First-principles data

r2SCAN predicts that the Hf-Co-Rh-Al compound Hf3Co2RhAl3 [P-62m, #189] has a ΔH_f of -0.64 eV atom⁻¹.